Calculated properties

1. GeSi2N4 (R3m), -3% uniaxial strain along [0001]: GGA-PBE volume 8.8 Å³/atom
2. orthorhombic ordered Ta0.5Nb0.5O2 (Cmmm): GGA-PBEsol volume 11.7 Å³/atom